alpha-Al<sub>2</sub>O<sub>3</sub> [R-3c, #167], pair made of the O self-interstitial and a La-on-Al substitution, charge -1, spin 1/2, about C1 symmetry, nucleus: Al with 7 O at 1.84 to 2.12 Å, 1.85 Å from the atom with the most spin by r2SCAN on HSE06 geometries (remark: this charge is never the stable one) → quadrupole coupling eQVzz/h of ²⁷Al 3.13 MHz, net spin on the atom (in its Voronoi cell) -0.006 electrons
2H-AlN, pair made of a Hf-on-Al substitution and a Ge-on-Al substitution, charge +1, spin 1/2, about C1 symmetry, nucleus: Al with 4 N at 1.88 to 1.89 Å, 3.16 Å from the atom with the most spin by r2SCAN on HSE06 geometries (remark: this charge is never the stable one) → quadrupole coupling eQVzz/h of ²⁷Al 1.96 MHz, net spin on the atom (in its Voronoi cell) 0.012 electrons